First-principles data

## gallium–iodine neutral-atom pair in isolation, lowest-energy state found, classical scattering from the repulsive branch, as a function of c.m. collision energy
scalar-relativistic Hartree-Fock results
remark: not checked against measurements
momentum-transfer cross section (at 100 eV): 4.74 Å²
momentum-transfer cross section (at 300 eV): 2.98 Å²
momentum-transfer cross section (at 1000 eV): 1.66 Å²
momentum-transfer cross section (at 3000 eV): 0.868 Å²

## gas-phase reaction ZnMe(NMe2) → ZnHMe + MeN=CH2
transition-state theory on r2SCAN-D4//PBE0-D3(BJ) results
remark: not checked against measurements
log10 of the high-pressure rate constant in s⁻¹ (200 °C): -4.6
log10 of the high-pressure rate constant in s⁻¹ (300 °C): -1.4
log10 of the high-pressure rate constant in s⁻¹ (400 °C): 0.8

## Ti-site Ru in amorphous TiN, mean across local environments, one per site
r²SCAN results
remark: not checked against measurements; a learned potential made the glass; only 2 sites gave a value; sites were chosen for an easy hop of the host's atom
binding energy to a neighbouring Ti vacancy (positive if they attract): -0.06 eV

## gas-phase dissociation HfMe(NMe2)2 → Hf(NMe2)2 + CH3
PBE0-D3(BJ)//ωB97X-D3(BJ) results
remark: not checked against measurements
bond dissociation energy at 0 K: 3.06 eV

## gaseous P(CF3), name: (trifluoromethyl)phosphorus
binary-encounter-Bethe (BEB) theory on Hartree-Fock orbitals with an ωB97M-V threshold results
remark: not checked against measurements
total electron-impact ionization cross section at 100 eV: 7.19 Å²
total electron-impact ionization cross section at 200 eV: 6.27 Å²
total electron-impact ionization cross section at 500 eV: 4.01 Å²
total electron-impact ionization cross section at 1000 eV: 2.52 Å²

## zinc-blende gallium arsenide, Nᵢ, charge 0, spin 1/2, about C2v symmetry, nucleus: As with 1 N at 1.78 Å and 2 Ga at 2.41 Å, with the most spin
PBEsol on HSE06 geometries results
remark: the isotropic part lacks core polarization; in a test radical the isotropic part was over 25% off the all-electron value
isotropic ⁷⁵As hyperfine coupling a: 43.4 MHz
axial ⁷⁵As hyperfine coupling b (A∥ = a + 2b): 198 MHz

## bare β-Si3N4(0001), surface N atom (bonded to 2 Si, and to Si of the adsorbate; 0.1 Å below the adsorbate-free surface's top heavy atom) beside the adsorbed product of the step SiMe3(NMe2) → SiMe3* + NMe2*, coverage 0.67 per nm²
HSE06 ΔSCF on r2SCAN+rVV10 geometries results
remark: its lab check passed, but had no case like this; the surface is metastable, as it has a lower form; the product may have lower forms
core-level N 1s binding energy (from the vacuum level of the adsorbate-free surface, calibrated to one measured line): 403.09 eV
core-level N 1s binding-energy shift (relative to the substrate's own line): 0.43 eV

## B(OH)₂⁺ formation from gas-phase BH(OH)₂ (e⁻ + BH(OH)₂ → B(OH)₂⁺ + H + 2e⁻)
PBE0-D3(BJ)//ωB97X-D3(BJ) results
remark: not checked against measurements
thermochemical threshold energy at 0 K: 11.18 eV

## sublimation 1/2 In2(OtBu)6(s) → InC12H27O3(g), molecular crystal, space group P-1, 1 formula unit per primitive cell, an ordered model of a disordered crystal
PBE0-D4//rev-vdW-DF2 results
remark: the same calculation in rev-vdW-DF2 missed its lab check on differences between like compounds
static sublimation energy (no vibrations): 175.9 kJ/mol
sublimation enthalpy at 298 K: 171.1 kJ/mol

## surface reaction Al(CH₃)₂_ads → Al(CH₃)_ads + CH₃_ads at the Al/Sc-terminated (111) surface of Al₃Sc
optB88-vdW//rev-vdW-DF2 results
remark: the same calculation in rev-vdW-DF2 missed its lab check
activation barrier from the adsorbed reactant: 0.87 eV

## excess Ru atom in non-crystalline MgSiO₃, net charge +4, Fermi energy at midgap, cell average over ground-state sites
r²SCAN results
remark: not checked against measurements; a learned potential made the glass
solution energy (against bulk Ru): 7.42 eV
solution energy (against a free Ru atom): 1.15 eV

## Bi_4/H:Si(100)-(2×1), each dimer atom singly H-capped, before reaction with the surface
HSE06+D3(BJ)//r2SCAN+rVV10 results
remark: the same calculation in r2SCAN+rVV10 missed its lab check; the flat form isn't level
energy of the heaped or upright form less the flat-lying form: -1.75 eV

## W(CO)₆ on the siloxane-terminated α-quartz SiO₂(0001) surface, undissociated, 0.70 molecules/nm²
rev-vdW-DF2//r2SCAN+rVV10 results
remark: not checked against measurements
adsorption energy (negative if bound): -0.30 eV

## GeO₂ with an amorphous structure, reaction Ge-O + H2 → Ge-H + H-O of one molecule with one Ge-O bond, before the reactant molecule is introduced, at a 1.76 Å bond chosen as representative, target Ge bound to 4 O, leaving-group O shared by 2 Ge with a bridging angle of 126°
r2SCAN+rVV10 results
remark: a learned potential made the glass
Bader charge of the attacked Ge: 2.48 e
Bader charge of the leaving O: -1.26 e

## an isolated pair of neutral Na and P atoms, lowest electronic state found, spin-unrestricted
scalar-relativistic r2SCAN results
expectation value of S² (0.35 Å apart): 0.50
expectation value of S² (0.4 Å apart): 0.83
expectation value of S² (0.45 Å apart): 0.94
expectation value of S² (0.5 Å apart): 2.01
expectation value of S² (0.6 Å apart): 0.00
expectation value of S² (0.7 Å apart): 0.00

## titanium nitride (TiN) in Fm-3m, cubic, isolated 1.2 nm thick (110) slab, 8 atomic layers thick, [001] transport direction, T = 300 K
RPBE on rescaled r2SCAN geometries results
remark: not checked against measurements
ballistic conductance per width (Fermi level shifted by -0.2 eV): 13.4 G₀/nm
ballistic conductance per width (Fermi level shifted by -0.1 eV): 14.7 G₀/nm
ballistic conductance per width (Fermi level shifted by +0.1 eV): 16.0 G₀/nm
ballistic conductance per width (Fermi level shifted by +0.2 eV): 16.6 G₀/nm

## low-density a-InGaZnO₄ (ρ = 5.24 g/cm³), In atom (bonded to 6 O; 3.98 Å from the defect) at interstitial H (charge -1; as a hydroxyl; nearest metals Zn at 2.4 Å, Ga at 2.6 Å, In at 2.6 Å, In at 2.7 Å and Ga at 2.9 Å)
HSE06 on r2SCAN geometries results
remark: such values missed their lab check, which had only other elements; a learned potential made the glass; metals trap two of the electrons, and in HSE06 such forms are almost never as stable as charge +1
quadrupole coupling C_Q of ¹¹⁵In: -289 MHz

## bare W(110), reaction TaCl5 → TaCl4* + Cl* at a full inhibitor layer of butanethiol (bound by BuSH → C4H9* + S* + ½ H2; 2.7 per nm²), 1.48 nm² cell, gas at 10 Pa
transition-state theory on optB88-vdW//r2SCAN+rVV10 results
remark: not checked against measurements; from a constrained structure, not a true saddle; other bonds change too; the inhibitors move aside, over an unknown barrier; the product can fall back, so it assumes a further step that takes 1 s; the top may be a constrained point on the way into the layer; with estimated vibrations
log10 of the net rate per site in s⁻¹, ignoring competing reactions (250 °C): -3.1
log10 of the net rate per site in s⁻¹, ignoring competing reactions (400 °C): -5.6
log10 of the net rate per site in s⁻¹, ignoring competing reactions (550 °C): -7.1

## a-InGaZnO (In:Ga:Zn = 2:1:2), O atom (bonded to 2 In and 1 Zn; 3.10 Å from the defect) at interstitial H (charge -1; as a hydroxyl; nearest metals Zn at 2.3 Å, In at 2.5 Å, Zn at 2.5 Å, In at 2.6 Å and Ga at 2.7 Å)
r²SCAN results
remark: such values missed their lab check; a learned potential made the glass; it may ionize in a larger cell; metals trap two of the electrons, and in HSE06 such forms are almost never as stable as charge +1; includes a lasting rearrangement of the glass
quadrupole coupling C_Q of ¹⁷O: 4.26 MHz
field-gradient asymmetry η: 0.63

## electron attachment to an isolated WCl₃(OH) molecule with dissociation into neutral WCl₃ and the OH⁻ anion
ωB97M-V//ωB97X-D3(BJ) results
remark: not checked against measurements
thermochemical threshold energy at 0 K: 2.46 eV

## wurtzite aluminum nitride in P6₃mc, hexagonal, Cl(N), charge -1, spin 1/2, about Cs symmetry, nucleus: Al with 4 N at 1.87 to 1.90 Å, 5.22 Å from the atom with the most spin, mean of 2 alike
r2SCAN on HSE06 geometries results
remark: the isotropic part lacks core polarization
isotropic ²⁷Al hyperfine coupling a: 11.9 MHz
axial ²⁷Al hyperfine coupling b (A∥ = a + 2b): 0.53 MHz

## AlHf in Cmcm, orthorhombic, Alᵢ
RPBE results
remark: the same calculation in r2SCAN missed its lab check on diffusion in compounds
migration barrier (along a): 0.24 eV
activation energy of diffusion, formation plus migration (along a, stoichiometric crystal at 300 °C): 3.29 eV
migration barrier (along b): 1.41 eV
activation energy of diffusion, formation plus migration (along b, stoichiometric crystal at 300 °C): 4.46 eV
migration barrier (along c): 1.34 eV
activation energy of diffusion, formation plus migration (along c, stoichiometric crystal at 300 °C): 4.40 eV

## clean Cu₂O(111) surface, ordered monolayer of the thiol C12H23F3S (R-SH → RS* + H*, R = 12,12,12-trifluorododecyl, H* on a surface anion), 3.23 molecules/nm², 1 per cell
r2SCAN+rVV10 on rev-vdW-DF2 geometries results
remark: this kind of calculation missed its lab check; such changes were mostly too negative; a non-stoichiometric surface may be more stable; includes a rearrangement of the surface
change in work function on coating (the step in the vacuum level, with no band bending): -0.50 eV

## Pca2_1 Hf₀.₅Zr₀.₅O₂ (001) slab in vacuum (6 cation layers), polarization along the c axis, alternating Hf/Zr layers, per 26 Å² surface cell: 3 adsorbed H₂O per side, 1 H⁺ moved from the positive to the negative side
HSE06 on r2SCAN+rVV10 geometries results
remark: not checked against measurements; some molecules are loosely bound and turn easily; sensitive to the arrangement of H
vacuum level at the polarization's positive face minus that at its negative face: 1.06 eV

## clean m-HfO₂(-111), Cl atom (in Cl4Si2; bonded to Si; one of 2 alike) of reacted Si2Cl6 (split into Cl4Si2 (on Hf and O) and 2 × Cl (on Hf)), adsorption density 0.76 nm⁻²
PBEsol ΔSCF on r2SCAN+rVV10 geometries results
remark: not checked against measurements; other products may be lower
core-level Cl 2p3/2 binding-energy shift (relative to Cl bonded to Si in gaseous Si2Cl6): -0.91 eV

## COOH adsorbed on the Rh(211) surface
optB88-vdW//rev-vdW-DF2 results
remark: the same calculation in rev-vdW-DF2 missed its lab check
formation energy (against H2O(g), CH4(g) and H2(g)): 0.89 eV

## an extra Tl atom in amorphous InGaZnO4, charge +3, mean over cells' lowest sites
r²SCAN results
remark: this method missed its lab check; a learned potential made the glass
distance from Tl to its nearest atom: 2.14 Å

## L12 NbZn₃, structure optimized with r2SCAN
r²SCAN results
ballistic conductance per area (across the (001) plane): 0.491 ×10¹⁵ S/m²
ballistic conductance per area (across the (110) plane): 0.504 ×10¹⁵ S/m²
ballistic conductance per area (across the (111) plane): 0.479 ×10¹⁵ S/m²

## gaseous SnMe3(NHtBu), name: (tert-butylamido)trimethyltin
binary-encounter-Bethe (BEB) theory on Hartree-Fock orbitals with an ωB97M-V threshold results
remark: not checked against measurements
electron-impact ionization rate coefficient (Maxwellian electrons, kT = 2 eV): 7e-16 m³/s
electron-impact ionization rate coefficient (Maxwellian electrons, kT = 3 eV): 5.1e-15 m³/s
electron-impact ionization rate coefficient (Maxwellian electrons, kT = 5 eV): 3.3e-14 m³/s
electron-impact ionization rate coefficient (Maxwellian electrons, kT = 10 eV): 1.7e-13 m³/s

## first intermediate in the aqueous cleavage of the Ge-Ge bond of Ge(GeH3)(OH)2-GeH3 (a cluster model of germanium) by H2F3⁻, 3 further explicit waters, etchant at 1 mol/L, associative path; at this point: adduct
ωB97M-V/SMD//B3LYP-D4 results
Ge-Ge Wiberg bond order (bond to the leaving group): 0.94
intrinsic atomic orbital charge on the central Ge: 0.93 e
intrinsic atomic orbital charge on the leaving Ge: 0.27 e
Ge-F Wiberg bond order (new bond): 0.34

## the gas-phase reaction Nb(N(CH3)2)5 → NbH(N(CH3)2)4 + CH3NCH2
r2SCAN+rVV10//PBE0-D3(BJ) results
remark: not checked against measurements
reaction enthalpy at 298 K: 167.8 kJ/mol

## gaseous RuCl2Br2, name: dibromodichlororuthenium
ωB97M-V//ωB97X-D3(BJ) results
Ru 4d share of the extra electron's orbital in the relaxed anion: 84 %
Ru 5s share of the extra electron's orbital in the relaxed anion: 9 %
root-mean-square radius of the extra electron's orbital in the relaxed anion: 1.2 Å